Relaxed structures from a DFT study of C substituting for Si at the coincidence interface of C54 TiSi2(001) with bcc Ta(110)

They can include metastable forms and reference structures, such as a clean host or a free molecule. Learned potentials proposed many of the starting structures, and made any amorphous part.

A periodic cell (CSi71Ta60Ti36), relaxed in r2SCAN with the first 33 atoms held:
168
Lattice="7.1153 4.1324 0 -7.2 12.3972 0 -0.6965 -0.1469 22.2986" pbc="T T T"
Ta 2.035 4.507 18.835
Ta 0.564 1.54 19.219
Ta -2.115 6.433 19.221
Ta 0.659 7.025 19.24
Ta 3.507 7.469 19.218
Ta -0.79 9.544 19.167
Ta -2.353 11.867 19.162
Ta -3.794 14.383 19.241
Ta -1.022 14.981 19.207
Ta -0.773 4.052 19.287
Ta 4.842 4.965 19.277
Ta -3.633 8.828 19.296
Ta 0.491 12.584 19.294
Ta 2.095 10.055 19.424
Ta -5.242 11.346 19.424
Si 4.44 3.232 21.324
Si -0.367 5.791 21.334
Si -2.848 10.268 21.32
Si -0.292 11.151 21.319
Si 2.057 1.671 21.457
Si -0.278 2.968 21.527
Ti 2.036 4.512 21.451
Si 4.355 6.055 21.519
Si -3.042 7.256 21.472
Si 2.013 7.353 21.452
Si -0.079 14.169 21.454
Ti -0.282 0.277 21.595
Ti -2.762 4.611 21.595
Ti -0.439 8.493 21.567
Ti -2.695 12.928 21.564
Ti -5.122 8.642 21.68
Si 1.973 9.988 21.915
Si -5.097 11.433 21.916
Si 3.981 3.999 1.301
Si 1.488 5.324 1.295
Ti -0.86 6.71 1.328
Ti -0.871 15.022 1.319
Ti 1.575 2.575 1.4
Si -0.77 3.965 1.38
Si 6.239 5.36 1.374
Ti 3.891 6.748 1.379
Si 1.532 8.116 1.365
Si -0.929 9.456 1.358
Si -0.802 12.289 1.357
Si -3.27 13.612 1.386
Si -3.204 8.133 1.487
Si 3.909 9.466 1.509
Ti -3.159 10.849 1.539
Ti 1.428 10.897 1.512
Si -5.629 12.271 1.528
Si 1.469 13.614 1.476
Ti -0.824 2.595 3.548
Ti 3.933 2.624 3.52
Si 1.586 4.011 3.507
Si 6.358 3.992 3.515
Si -0.885 5.339 3.531
Si 3.862 5.327 3.489
Ti 1.529 6.718 3.483
Si -0.838 8.132 3.508
Si 3.953 8.098 3.546
Si 1.476 9.445 3.53
Ti -0.865 10.878 3.515
Si -0.893 13.622 3.503
Si 1.53 1.236 3.603
Ti -3.225 6.725 3.602
Ti -5.593 10.865 3.622
Si -3.208 12.297 3.59
Si 1.543 12.284 3.599
Si -3.255 9.457 3.652
Ti 5.098 4.696 5.617
Si 2.745 6.089 5.639
Si 0.315 7.426 5.591
Ti 2.71 8.786 5.606
Si 0.382 10.222 5.625
Si -2.036 14.295 5.614
Si 0.389 1.937 5.723
Si -2.076 3.295 5.693
Si 2.687 3.281 5.671
Ti 0.343 4.649 5.661
Si -4.43 7.475 5.704
Si -2.053 11.542 5.709
Si -6.85 11.557 5.715
Ti -4.437 12.928 5.726
Ti 0.333 12.961 5.709
Si -2 6.051 5.767
Ti -1.999 8.8 5.772
Si -4.354 10.214 5.766
Si 5.165 3.26 7.637
Si 0.295 6.13 7.633
Si 2.792 10.211 7.619
Ti 0.327 8.847 7.728
Si 2.775 1.949 7.837
Ti 2.554 4.73 7.8
Si 5.059 6.06 7.768
Ti -1.991 12.986 7.841
Si 0.404 14.345 7.833
Ti 0.372 0.538 7.88
Si 0.226 3.288 7.926
Si 2.589 7.508 7.867
Ti -4.29 8.819 7.929
Si -1.874 10.268 7.874
Si 0.402 11.536 7.88
Si -4.381 11.558 7.924
Ti -2.12 4.671 7.976
Si -2.009 7.378 8.062
Si 4.003 3.927 9.554
Ti 3.808 6.657 9.911
Ti 0.707 6.989 9.944
Ti 2.25 9.441 9.916
Ti -0.922 15.124 9.863
Ti 1.42 2.219 9.962
Ti -2.872 11.202 10.006
Si -0.64 12.642 10.009
Si 6.033 5.299 10.071
Si -5.529 11.878 10.098
Si 1.595 11.981 10.081
Si -3.223 13.827 10.116
Si -0.921 3.876 10.233
Si -0.534 9.35 10.199
Si -2.103 6.176 10.319
Si -3.297 8.718 10.347
Si 1.867 4.688 10.445
C 2.513 7.745 11.066
Ta -5.823 9.868 11.983
Ta 4.153 3.567 12.061
Ta -0.098 11.056 12.106
Ta -3.041 4.714 12.236
Ta -7.215 12.372 12.227
Ta -4.412 12.912 12.233
Ta -1.474 2.378 12.326
Ta -0.175 5.467 12.276
Ta -4.333 7.24 12.281
Ta -1.566 7.847 12.251
Ta -1.598 13.468 12.262
Ta 1.098 8.554 12.405
Ta 1.323 3.071 12.469
Ta 2.643 6.097 12.453
Ta -2.991 10.331 12.465
Ta 0.569 12.512 14.519
Ta 0.606 1.397 14.619
Ta -0.832 3.94 14.621
Ta 2.044 4.471 14.647
Ta 4.876 5.02 14.57
Ta -2.263 6.401 14.628
Ta 0.565 6.975 14.649
Ta -3.713 8.883 14.612
Ta -0.832 9.483 14.603
Ta -5.16 11.337 14.55
Ta -2.289 11.957 14.614
Ta -3.711 14.392 14.551
Ta -0.879 14.962 14.556
Ta 3.457 7.559 14.683
Ta 2.005 10.048 14.66
Ta -1.514 2.416 16.927
Ta 1.294 2.904 16.87
Ta 4.188 3.5 16.864
Ta -2.939 4.931 16.929
Ta -0.123 5.479 16.904
Ta 2.786 6.07 16.872
Ta -1.533 7.953 16.908
Ta 1.315 8.571 16.942
Ta -5.848 9.872 16.934
Ta -3.015 10.413 16.9
Ta -0.12 11.021 16.894
Ta -7.301 12.313 16.884
Ta -4.469 12.835 16.91
Ta -1.609 13.451 16.86
Ta -4.407 7.409 16.96

A periodic cell (CSi71Ta60Ti36), relaxed in r2SCAN with the first 33 atoms held:
168
Lattice="7.1153 4.1324 0 -7.2 12.3972 0 -0.6965 -0.1469 22.2986" pbc="T T T"
Ta 2.035 4.507 18.835
Ta 0.564 1.54 19.219
Ta -2.115 6.433 19.221
Ta 0.659 7.025 19.24
Ta 3.507 7.469 19.218
Ta -0.79 9.544 19.167
Ta -2.353 11.867 19.162
Ta -3.794 14.383 19.241
Ta -1.022 14.981 19.207
Ta -0.773 4.052 19.287
Ta 4.842 4.965 19.277
Ta -3.633 8.828 19.296
Ta 0.491 12.584 19.294
Ta 2.095 10.055 19.424
Ta -5.242 11.346 19.424
Si 4.44 3.232 21.324
Si -0.367 5.791 21.334
Si -2.848 10.268 21.32
Si -0.292 11.151 21.319
Si 2.057 1.671 21.457
Si -0.278 2.968 21.527
Ti 2.036 4.512 21.451
Si 4.355 6.055 21.519
Si -3.042 7.256 21.472
Si 2.013 7.353 21.452
Si -0.079 14.169 21.454
Ti -0.282 0.277 21.595
Ti -2.762 4.611 21.595
Ti -0.439 8.493 21.567
Ti -2.695 12.928 21.564
Ti -5.122 8.642 21.68
Si 1.973 9.988 21.915
Si -5.097 11.433 21.916
Si 3.96 4.008 1.301
Si 1.466 5.324 1.295
Ti -0.883 6.698 1.335
Si -0.954 9.433 1.347
Si -0.824 12.266 1.339
Ti -0.89 15.021 1.304
Ti 1.56 2.577 1.4
Si -0.792 3.963 1.396
Si 6.218 5.369 1.37
Ti 3.87 6.748 1.395
Si 1.519 8.104 1.384
Si -3.282 13.611 1.365
Si -3.232 8.11 1.49
Si 3.881 9.445 1.524
Ti -3.179 10.834 1.526
Ti 1.402 10.862 1.509
Si -5.652 12.273 1.516
Si 1.451 13.591 1.457
Si -0.964 13.618 3.446
Ti 3.859 2.625 3.491
Si 1.525 4.009 3.512
Si 6.278 3.999 3.495
Si -0.943 5.323 3.548
Si 3.797 5.327 3.5
Ti 1.468 6.706 3.509
Si -0.873 8.118 3.517
Ti -0.901 10.857 3.494
Si 1.462 1.229 3.601
Ti -0.892 2.594 3.564
Ti -3.264 6.711 3.614
Si 3.885 8.106 3.609
Si 1.435 9.416 3.567
Si -3.303 9.45 3.627
Ti -5.667 10.855 3.576
Si -3.286 12.288 3.557
Si 1.519 12.257 3.572
Si -2.119 14.314 5.547
Ti 5.04 4.696 5.634
Si 0.24 7.428 5.64
Si -2.133 11.51 5.617
Si -6.904 11.607 5.643
Ti 0.233 12.938 5.596
Si 0.33 1.937 5.739
Si 2.626 3.276 5.665
Ti 0.29 4.629 5.676
Si 2.669 6.078 5.672
Si 4.976 7.408 5.743
Ti -2.096 8.752 5.749
Ti 2.627 8.791 5.744
Si -4.469 10.178 5.697
Si 0.274 10.214 5.681
Si 2.589 11.511 5.679
Ti -4.496 12.904 5.719
Si -2.039 6.018 5.803
Si 5.081 3.245 7.643
Si 0.169 14.336 7.646
Si 0.177 6.094 7.662
Ti -2.173 13.008 7.659
Si 2.681 1.924 7.824
Ti 2.486 4.693 7.824
Si 5.003 6.023 7.839
Ti -4.426 8.737 7.773
Ti 0.207 8.897 7.832
Si -2.18 10.277 7.765
Si 0.153 11.633 7.763
Ti 0.317 0.503 7.883
Si 2.481 7.381 7.897
Si 2.617 10.242 7.855
Si -4.454 11.432 7.948
Si 0.147 3.256 7.954
Ti -2.22 4.641 8.038
Si -2.107 7.328 8.069
Si 3.905 3.767 9.579
Si 1.245 13.641 9.572
Ti -1.528 11.668 9.85
Ti 0.647 7.004 9.901
Si 2.767 8.944 9.939
Ti -0.931 14.859 9.862
Ti 1.419 2.205 9.986
Ti 3.771 6.562 10.007
Ti 1.374 11.167 9.951
Si 5.996 5.135 10.096
Si -3.256 13.677 10.093
Si -0.896 3.881 10.246
Si -5.515 11.862 10.174
Si -3.536 8.687 10.306
Si -2.001 6.277 10.38
Si -0.516 9.329 10.383
Si 1.842 4.727 10.468
C -0.007 12.767 10.812
Ta 4.255 3.564 12.072
Ta -5.735 9.792 12.139
Ta 1.409 8.536 12.205
Ta -2.841 10.374 12.234
Ta -1.42 2.356 12.298
Ta -2.847 4.737 12.261
Ta -0.073 5.467 12.282
Ta -4.199 7.182 12.306
Ta -1.422 7.899 12.316
Ta -0.037 11.029 12.34
Ta -7.177 12.331 12.271
Ta -4.355 12.861 12.272
Ta -1.55 13.456 12.283
Ta 1.39 3.038 12.486
Ta 2.757 6.043 12.494
Ta 0.664 1.389 14.641
Ta -0.751 3.938 14.626
Ta 2.112 4.471 14.631
Ta 4.949 5.01 14.58
Ta -2.182 6.412 14.624
Ta 0.662 7.004 14.607
Ta -3.617 8.903 14.595
Ta -0.771 9.453 14.64
Ta 2.058 10.009 14.634
Ta -5.084 11.329 14.591
Ta -2.232 11.896 14.583
Ta 0.66 12.504 14.635
Ta -3.647 14.371 14.553
Ta -0.822 14.946 14.593
Ta 3.55 7.564 14.653
Ta -1.483 2.411 16.926
Ta 1.336 2.905 16.861
Ta 4.216 3.496 16.869
Ta -2.897 4.926 16.924
Ta -0.083 5.49 16.898
Ta 2.824 6.066 16.861
Ta -1.486 7.945 16.903
Ta 1.364 8.562 16.932
Ta -2.984 10.394 16.897
Ta -0.089 11.001 16.914
Ta -7.272 12.317 16.9
Ta -4.427 12.83 16.916
Ta -1.577 13.442 16.875
Ta -4.364 7.4 16.953
Ta -5.811 9.866 16.954

A periodic cell (CSi71Ta60Ti36), relaxed in r2SCAN with the first 33 atoms held:
168
Lattice="7.1153 4.1324 0 -7.2 12.3972 0 -0.6965 -0.1469 22.2986" pbc="T T T"
Ta 2.035 4.507 18.835
Ta 0.564 1.54 19.219
Ta -2.115 6.433 19.221
Ta 0.659 7.025 19.24
Ta 3.507 7.469 19.218
Ta -0.79 9.544 19.167
Ta -2.353 11.867 19.162
Ta -3.794 14.383 19.241
Ta -1.022 14.981 19.207
Ta -0.773 4.052 19.287
Ta 4.842 4.965 19.277
Ta -3.633 8.828 19.296
Ta 0.491 12.584 19.294
Ta 2.095 10.055 19.424
Ta -5.242 11.346 19.424
Si 4.44 3.232 21.324
Si -0.367 5.791 21.334
Si -2.848 10.268 21.32
Si -0.292 11.151 21.319
Si 2.057 1.671 21.457
Si -0.278 2.968 21.527
Ti 2.036 4.512 21.451
Si 4.355 6.055 21.519
Si -3.042 7.256 21.472
Si 2.013 7.353 21.452
Si -0.079 14.169 21.454
Ti -0.282 0.277 21.595
Ti -2.762 4.611 21.595
Ti -0.439 8.493 21.567
Ti -2.695 12.928 21.564
Ti -5.122 8.642 21.68
Si 1.973 9.988 21.915
Si -5.097 11.433 21.916
Si 3.984 3.988 1.294
Si 1.491 5.315 1.289
Ti -0.854 6.704 1.331
Ti -0.869 15.011 1.317
Ti 1.578 2.564 1.392
Si -0.772 3.956 1.38
Si 6.24 5.352 1.377
Ti 3.891 6.745 1.39
Si 1.539 8.118 1.369
Si -0.923 9.447 1.367
Si -0.793 12.274 1.354
Si -3.266 13.6 1.381
Si -3.2 8.122 1.49
Si 3.906 9.46 1.52
Ti -3.154 10.838 1.532
Ti 1.434 10.88 1.525
Si -5.63 12.259 1.523
Si 1.473 13.598 1.479
Ti 3.946 2.608 3.51
Si 1.596 3.991 3.488
Si 6.37 3.976 3.516
Si -0.881 5.325 3.523
Si 3.883 5.31 3.479
Ti 1.536 6.7 3.474
Si -0.815 8.124 3.507
Ti -0.835 10.866 3.528
Si -0.878 13.61 3.498
Si 1.536 1.222 3.591
Ti -0.822 2.584 3.552
Ti -3.204 6.717 3.619
Si 3.95 8.101 3.585
Si 1.503 9.426 3.567
Si -3.234 9.454 3.648
Ti -5.585 10.856 3.614
Si -3.195 12.278 3.58
Si 1.568 12.267 3.612
Si 2.694 3.244 5.645
Ti 0.352 4.599 5.624
Ti 5.102 4.665 5.622
Si 2.749 6.032 5.603
Si 0.337 7.423 5.587
Si -2.027 14.279 5.615
Si 0.396 1.895 5.721
Si -2.071 3.254 5.717
Si -4.41 7.44 5.722
Ti 2.725 8.782 5.711
Si -4.349 10.19 5.747
Si 0.395 10.218 5.665
Si -6.848 11.522 5.72
Si -2.05 11.531 5.697
Ti -4.429 12.904 5.704
Ti 0.342 12.947 5.701
Si -1.958 6.022 5.784
Ti -1.989 8.769 5.768
Si 5.154 3.235 7.649
Si 0.292 6.051 7.577
Si 2.769 1.919 7.82
Ti 2.553 4.668 7.768
Si 5.071 6.009 7.797
Si 2.595 7.282 7.8
Ti 0.43 8.841 7.763
Si -1.85 10.217 7.836
Si 2.789 10.24 7.785
Ti -2.005 12.979 7.835
Ti 0.399 0.484 7.891
Si 0.217 3.237 7.903
Ti -4.285 8.797 7.879
Si -4.363 11.525 7.86
Si 0.394 11.573 7.857
Si 0.431 14.286 7.877
Ti -2.107 4.622 7.995
Si -1.9 7.321 8.019
Si 3.966 3.888 9.558
Ti 0.544 6.973 9.821
Si 2.648 8.68 9.794
Ti 1.424 2.198 9.95
Ti 3.819 6.498 9.949
Ti -0.977 15.02 9.88
Ti 1.723 10.983 9.958
Ti -2.693 11.282 9.951
Si 6.039 5.225 10.075
Si -5.678 11.868 10.108
Si -0.232 12.605 10.058
Si -3.296 13.844 10.118
Si -0.873 3.923 10.226
Si -0.531 9.438 10.168
Si -2.008 6.302 10.299
Si 1.826 4.721 10.437
Si -3.751 8.897 10.442
C -4.387 10.785 10.996
Ta 4.102 3.554 12.074
Ta -5.943 9.845 12.089
Ta -2.993 4.853 12.155
Ta -1.497 7.968 12.22
Ta 1.297 8.584 12.151
Ta -0.147 11.021 12.216
Ta -4.456 12.83 12.231
Ta -1.684 13.407 12.236
Ta -1.521 2.426 12.275
Ta -0.155 5.529 12.254
Ta -7.301 12.358 12.269
Ta 1.278 3.081 12.446
Ta 2.679 6.112 12.427
Ta -4.352 7.362 12.439
Ta -2.943 10.335 12.55
Ta -3.764 14.411 14.543
Ta 0.576 1.421 14.625
Ta -0.83 3.978 14.594
Ta 2.037 4.514 14.603
Ta 4.861 5.046 14.555
Ta -2.244 6.431 14.591
Ta 0.589 7.039 14.56
Ta 3.478 7.605 14.6
Ta -0.862 9.482 14.6
Ta 1.966 10.015 14.629
Ta -5.204 11.346 14.63
Ta 0.528 12.491 14.612
Ta -0.928 14.953 14.564
Ta -3.755 8.888 14.703
Ta -2.319 11.98 14.651
Ta 2.779 6.086 16.842
Ta -1.524 2.438 16.915
Ta 1.285 2.931 16.854
Ta 4.166 3.521 16.859
Ta -2.938 4.935 16.903
Ta -0.123 5.502 16.875
Ta -1.534 7.948 16.899
Ta 1.317 8.561 16.912
Ta -3.041 10.413 16.936
Ta -0.143 11.009 16.916
Ta -7.324 12.338 16.889
Ta -4.485 12.852 16.924
Ta -1.626 13.466 16.875
Ta -4.426 7.387 16.975
Ta -5.872 9.874 16.969

A periodic cell (Si72Ta60Ti36), relaxed in r2SCAN with the first 33 atoms held:
168
Lattice="7.1153 4.1324 0 -7.2 12.3972 0 -0.6965 -0.1469 22.2986" pbc="T T T"
Ta 2.035 4.507 18.835
Ta 0.564 1.54 19.219
Ta -2.115 6.433 19.221
Ta 0.659 7.025 19.24
Ta 3.507 7.469 19.218
Ta -0.79 9.544 19.167
Ta -2.353 11.867 19.162
Ta -3.794 14.383 19.241
Ta -1.022 14.981 19.207
Ta -0.773 4.052 19.287
Ta 4.842 4.965 19.277
Ta -3.633 8.828 19.296
Ta 0.491 12.584 19.294
Ta 2.095 10.055 19.424
Ta -5.242 11.346 19.424
Si 4.44 3.232 21.324
Si -0.367 5.791 21.334
Si -2.848 10.268 21.32
Si -0.292 11.151 21.319
Si 2.057 1.671 21.457
Si -0.278 2.968 21.527
Ti 2.036 4.512 21.451
Si 4.355 6.055 21.519
Si -3.042 7.256 21.472
Si 2.013 7.353 21.452
Si -0.079 14.169 21.454
Ti -0.282 0.277 21.595
Ti -2.762 4.611 21.595
Ti -0.439 8.493 21.567
Ti -2.695 12.928 21.564
Ti -5.122 8.642 21.68
Si 1.973 9.988 21.915
Si -5.097 11.433 21.916
Si 3.978 3.995 1.298
Si 1.485 5.321 1.291
Ti -0.861 6.707 1.332
Ti -0.874 15.015 1.31
Ti 1.574 2.571 1.394
Si -0.776 3.962 1.382
Si 6.237 5.363 1.369
Ti 3.887 6.747 1.391
Si 1.533 8.115 1.372
Si -0.929 9.449 1.367
Si -0.802 12.274 1.354
Si -3.272 13.604 1.38
Si -3.207 8.124 1.488
Si 3.903 9.457 1.519
Ti -3.16 10.841 1.532
Ti 1.426 10.878 1.518
Si -5.634 12.267 1.519
Si 1.464 13.596 1.469
Ti -0.842 2.592 3.548
Ti 3.92 2.614 3.512
Si 1.579 4.002 3.494
Si 6.328 3.99 3.497
Si -0.895 5.327 3.529
Si 3.858 5.318 3.487
Ti 1.52 6.706 3.483
Si -0.832 8.127 3.514
Ti -0.858 10.871 3.53
Si -0.904 13.619 3.483
Si 1.516 1.231 3.588
Ti -3.213 6.717 3.609
Si 3.936 8.105 3.589
Si 1.49 9.429 3.565
Si -3.249 9.455 3.642
Ti -5.603 10.857 3.598
Si -3.214 12.282 3.583
Si 1.562 12.262 3.591
Ti 0.34 4.622 5.638
Ti 5.083 4.675 5.626
Si 2.733 6.051 5.625
Si 0.316 7.426 5.603
Si -6.87 11.588 5.646
Ti 0.31 12.941 5.645
Si -2.057 14.274 5.614
Si 0.377 1.929 5.716
Si -2.085 3.265 5.72
Si 2.675 3.26 5.659
Si -4.439 7.418 5.69
Ti 2.706 8.788 5.715
Si -4.38 10.202 5.725
Si 0.373 10.21 5.659
Si -2.089 11.527 5.71
Ti -4.453 12.924 5.699
Si -1.975 6.029 5.786
Ti -2.017 8.774 5.767
Si 0.269 6.075 7.607
Si 5.135 3.234 7.654
Si 0.291 14.358 7.684
Si 2.753 1.921 7.834
Ti 2.542 4.683 7.793
Si 5.059 6.019 7.808
Si 2.573 7.32 7.828
Ti -4.25 8.781 7.81
Ti 0.384 8.86 7.775
Si 2.758 10.255 7.804
Si 0.338 11.576 7.798
Ti 0.354 0.519 7.868
Si 0.198 3.257 7.901
Si -1.899 10.234 7.902
Si -4.445 11.553 7.869
Ti -2.055 12.954 7.859
Ti -2.142 4.63 8.003
Si -1.957 7.323 8.039
Si 3.966 3.852 9.574
Si -5.654 9.575 9.604
Ti 0.619 7.021 9.84
Si 2.707 8.783 9.815
Ti 1.431 2.298 9.946
Ti 1.571 11.044 9.945
Ti -0.901 14.981 9.858
Ti 3.816 6.525 9.966
Ti -3.115 11.082 9.964
Si 6.054 5.202 10.085
Si -5.642 12.026 10.139
Si -0.64 12.362 10.076
Si -3.254 13.772 10.133
Si -0.886 3.876 10.218
Si -0.634 9.45 10.189
Si -1.912 6.234 10.3
Si -3.512 8.583 10.38
Si 1.86 4.762 10.455
Ta 4.155 3.556 12.079
Ta -5.856 9.83 12.105
Ta -2.941 4.817 12.184
Ta -1.464 7.908 12.245
Ta 1.321 8.584 12.151
Ta -1.487 2.408 12.289
Ta -0.119 5.503 12.254
Ta -0.179 10.986 12.27
Ta -7.263 12.344 12.284
Ta -4.444 12.885 12.267
Ta -1.64 13.428 12.282
Ta -4.352 7.287 12.408
Ta 1.325 3.079 12.47
Ta 2.715 6.109 12.459
Ta -3.006 10.291 12.459
Ta 0.601 1.414 14.636
Ta -0.802 3.964 14.608
Ta 2.059 4.508 14.618
Ta 4.885 5.041 14.566
Ta -2.227 6.419 14.593
Ta 0.611 7.032 14.574
Ta 3.504 7.599 14.618
Ta -0.842 9.466 14.615
Ta 1.981 10.007 14.634
Ta -5.175 11.342 14.596
Ta -2.31 11.947 14.635
Ta 0.555 12.487 14.595
Ta -3.729 14.405 14.563
Ta -0.905 14.953 14.589
Ta -3.725 8.891 14.655
Ta -1.51 2.431 16.922
Ta 1.3 2.925 16.861
Ta 4.183 3.514 16.868
Ta -2.926 4.936 16.908
Ta -0.109 5.499 16.883
Ta 2.795 6.084 16.851
Ta -1.519 7.947 16.895
Ta 1.329 8.562 16.921
Ta -3.031 10.406 16.915
Ta -0.133 11.005 16.913
Ta -7.311 12.329 16.894
Ta -4.473 12.843 16.922
Ta -1.619 13.454 16.878
Ta -4.41 7.393 16.966
Ta -5.861 9.869 16.955

A periodic cell (CSi71Ta60Ti36), relaxed in r2SCAN with the first 33 atoms held:
168
Lattice="7.1153 4.1324 0 -7.2 12.3972 0 -0.6965 -0.1469 22.2986" pbc="T T T"
Ta 2.035 4.507 18.835
Ta 0.564 1.54 19.219
Ta -2.115 6.433 19.221
Ta 0.659 7.025 19.24
Ta 3.507 7.469 19.218
Ta -0.79 9.544 19.167
Ta -2.353 11.867 19.162
Ta -3.794 14.383 19.241
Ta -1.022 14.981 19.207
Ta -0.773 4.052 19.287
Ta 4.842 4.965 19.277
Ta -3.633 8.828 19.296
Ta 0.491 12.584 19.294
Ta 2.095 10.055 19.424
Ta -5.242 11.346 19.424
Si 4.44 3.232 21.324
Si -0.367 5.791 21.334
Si -2.848 10.268 21.32
Si -0.292 11.151 21.319
Si 2.057 1.671 21.457
Si -0.278 2.968 21.527
Ti 2.036 4.512 21.451
Si 4.355 6.055 21.519
Si -3.042 7.256 21.472
Si 2.013 7.353 21.452
Si -0.079 14.169 21.454
Ti -0.282 0.277 21.595
Ti -2.762 4.611 21.595
Ti -0.439 8.493 21.567
Ti -2.695 12.928 21.564
Ti -5.122 8.642 21.68
Si 1.973 9.988 21.915
Si -5.097 11.433 21.916
Si 3.978 3.999 1.292
Si 1.485 5.336 1.285
Ti -0.861 6.708 1.333
Ti -0.877 15.016 1.312
Ti 1.573 2.574 1.377
Si -0.777 3.966 1.381
Si 6.233 5.368 1.37
Ti 3.887 6.746 1.394
Si 1.534 8.114 1.376
Si -0.926 9.444 1.367
Si -0.799 12.278 1.354
Si -3.274 13.597 1.359
Si -3.205 8.118 1.491
Si 3.898 9.456 1.522
Ti -3.156 10.824 1.516
Ti 1.427 10.878 1.522
Si -5.64 12.257 1.512
Si 1.466 13.596 1.475
Si 1.497 1.246 3.546
Ti 3.923 2.605 3.473
Si 1.562 4.016 3.455
Si 6.309 4.003 3.513
Si -0.9 5.33 3.529
Si 3.869 5.311 3.503
Ti 1.527 6.707 3.491
Si -0.838 8.127 3.522
Ti -0.853 10.869 3.528
Si -3.181 12.278 3.527
Si -0.919 13.623 3.496
Ti -0.844 2.597 3.552
Ti -3.216 6.715 3.618
Si 3.946 8.104 3.595
Si 1.494 9.43 3.569
Si -3.249 9.451 3.645
Ti -5.611 10.865 3.606
Si 1.552 12.264 3.6
Si 2.68 3.32 5.552
Ti 0.342 4.6 5.625
Si 2.738 6.05 5.642
Si 0.315 7.437 5.603
Ti -4.476 12.87 5.564
Si -2.096 14.331 5.646
Si 0.364 1.899 5.729
Ti 5.059 4.649 5.698
Si -4.437 7.431 5.694
Ti 2.715 8.783 5.718
Si -4.393 10.2 5.731
Si 0.369 10.206 5.666
Si -2.107 11.527 5.687
Si -6.908 11.593 5.664
Ti 0.29 12.949 5.659
Si -2.071 3.247 5.753
Si -1.969 6.018 5.788
Ti -2.025 8.779 5.797
Si 2.68 1.885 7.462
Si 0.321 6.052 7.575
Si 0.198 14.408 7.693
Ti 2.616 4.682 7.808
Si 2.586 7.328 7.832
Ti -4.264 8.812 7.812
Ti 0.378 8.861 7.794
Si 2.781 10.259 7.789
Si 0.365 11.552 7.779
Ti -2.101 12.954 7.805
Si 0.287 3.191 7.906
Si 4.904 3.257 7.868
Si 5.085 6.013 7.872
Si -4.485 11.627 7.855
Ti 0.305 0.531 7.967
Ti -2.052 4.618 8.028
Si -1.913 7.327 8.048
Si -1.9 10.264 7.965
Si -5.801 9.471 9.573
Ti 2.956 2.457 9.727
Ti 0.483 6.931 9.838
Si 2.54 8.772 9.798
Ti 1.668 11.098 9.938
Ti -1.132 14.727 9.931
Ti 3.796 6.661 9.989
Ti -3.058 11.473 10.002
Si 5.465 4.782 10.056
Si -0.568 12.24 10.139
Si -0.553 9.447 10.217
Si -5.679 11.857 10.155
Si -0.944 4.043 10.313
Si 0.544 1.651 10.419
Si 1.966 4.746 10.412
Si -2.107 6.386 10.373
Si -3.528 8.828 10.409
C -2.902 13.959 10.944
Ta -5.81 9.808 12.107
Ta -1.506 2.346 12.212
Ta 4.16 3.545 12.151
Ta -2.954 4.817 12.194
Ta 1.344 8.553 12.171
Ta -4.431 12.969 12.178
Ta 1.32 3.08 12.334
Ta -0.103 5.507 12.267
Ta -1.436 7.959 12.29
Ta -0.097 10.938 12.333
Ta -7.332 12.25 12.297
Ta -4.269 7.316 12.38
Ta -1.534 13.348 12.419
Ta 2.716 6.095 12.466
Ta -2.987 10.371 12.461
Ta 0.598 1.439 14.593
Ta -0.798 3.96 14.582
Ta 2.047 4.498 14.611
Ta 4.875 5.038 14.565
Ta -2.214 6.413 14.61
Ta 0.621 7.021 14.593
Ta 3.507 7.59 14.618
Ta -0.817 9.463 14.644
Ta 2.011 10.015 14.632
Ta -5.165 11.354 14.58
Ta 0.583 12.494 14.626
Ta -3.749 14.405 14.581
Ta -0.898 14.971 14.638
Ta -3.701 8.893 14.663
Ta -2.315 11.929 14.688
Ta -1.51 2.435 16.915
Ta 1.29 2.922 16.85
Ta 4.175 3.518 16.873
Ta -2.92 4.935 16.912
Ta -0.105 5.49 16.881
Ta 2.797 6.083 16.854
Ta -1.508 7.941 16.903
Ta 1.342 8.561 16.933
Ta -3.03 10.406 16.927
Ta -0.115 11.002 16.93
Ta -7.311 12.341 16.891
Ta -4.482 12.845 16.92
Ta -1.614 13.455 16.901
Ta -4.398 7.399 16.965
Ta -5.855 9.881 16.959
